Computed values

Compound, Space group, Method, Remark, Direct-transition absorption onset at α = 1 × 10⁴ cm⁻¹ [eV], Computed absorption edge offset above E_g [eV], Direct-transition absorption onset at α = 10 × 10⁴ cm⁻¹ [eV], "Linear absorption coefficient (direct transitions, 589 nm) [per μm]", Ideal solar cell efficiency for a 0.5 μm thick absorber with direct absorption only [%]
Nd3MnGaS7, "P6_3, #173", r2SCAN shifted to the HSE06 gap, 4f levels left out, 2.96, 0.11, 3.42, 0.00, 4.9
KAgAu2F8, "I-4, #82", r2SCAN shifted to the HSE06 gap, -, 3.16, 0.11, 3.17, 0.00, 3.0
K4P2O6·4H2O, "Cc, #9", r2SCAN shifted to the HSE06 gap, -, 6.32, 0.31, 7.67, 0.00, 0.0
CeOF2, "P4/mmm, #123", r2SCAN shifted to the HSE06 gap, -, 5.01, 1.32, 5.13, 0.00, 0.0
RbLu(NH2)4, "C2/c, #15", r2SCAN shifted to the HSE06 gap, -, 4.07, 0.09, 5.63, 0.00, 0.0
Ba2Cu(AsO4)2, "P-1, #2", r2SCAN shifted to the HSE06 gap, -, 4.18, 0.03, 5.28, 0.00, 0.0
Cd3SnS2F6, C2/m, r2SCAN shifted to the HSE06 gap, -, 3.32, 0.31, 4.55, 0.00, 2.0
C18H18Br2N2, P21/c, r2SCAN+rVV10 shifted to the HSE06 gap, -, 4.23, 0.08, 4.29, 0.00, 0.0
Ac6TeO12, "R-3, #148", r2SCAN shifted to the HSE06 gap, -, 4.41, 0.30, 5.30, 0.00, 0.0
NH4Y(C2O4)(SO4)·H2O, P21/c, r2SCAN+rVV10 shifted to the HSE06 gap, -, 5.38, 0.16, 6.51, 0.00, 0.0
K4TlF5, "Immm, #71", r2SCAN shifted to the HSE06 gap, -, 4.60, 0.00, 5.39, 0.00, 0.0
RbBF4 (rubidium tetrafluoroborate), "Pnma, #62", r2SCAN shifted to the HSE06 gap, -, 11.00, 0.67, 11.51, 0.00, 0.0
Ba2CdUO6, "C2/m, #12", r2SCAN shifted to the HSE06 gap, -, 4.57, 0.93, 5.18, 0.00, 0.1
CsMgPS4, "P2_1/m, #11", r2SCAN+rVV10 shifted to the HSE06 gap, -, 3.80, 0.34, 4.65, 0.00, 0.3
RbNaFeBr4, P21, r2SCAN+U+rVV10 shifted to the HSE06 gap, -, 3.83, 0.23, 4.84, 0.00, 0.4
RbKZnH4, "Cmcm, #63", r2SCAN shifted to the HSE06 gap, -, 5.08, 0.77, 5.50, 0.00, 0.0
Na2SrZrF8, "I-4, #82", r2SCAN shifted to the HSE06 gap, -, 8.60, 0.05, 9.34, 0.00, 0.0
C21H15F2NO, P21, r2SCAN+rVV10 shifted to the HSE06 gap, -, 3.97, 0.04, 4.10, 0.00, 0.0
Sr2Sb2O5, "Pnma, #62", r2SCAN shifted to the HSE06 gap, -, 3.50, 0.41, 3.55, 0.00, 1.2
Na3UCl7, "P1, #1", r2SCAN+U shifted to the HSE06 gap, -, 3.76, 0.55, 5.13, 0.00, 0.9
RbNaV2O6, C2/c, r2SCAN shifted to the HSE06 gap, -, 4.87, 0.01, 4.96, 0.00, 0.0
SnV3Br8, R-3m, r2SCAN+U+rVV10 shifted to the HSE06 gap, -, 3.31, 0.10, 3.97, 0.00, 1.9
Rb2SrI3Br, "Immm, #71", r2SCAN+rVV10 shifted to the HSE06 gap, -, 4.71, 0.14, 5.52, 0.00, 0.0
C20H16N4O4, P-1, r2SCAN+rVV10 shifted to the HSE06 gap, -, 3.14, 0.18, 3.71, 0.00, 2.4